[r²SCAN+D4] Cs3LiF4 (space group Pm-3m) (remark: doubtful: it includes the strain energy of another functional's geometry): energy of mixing from LiF and CsF in the Fm-3m structure = 303.2 meV/atom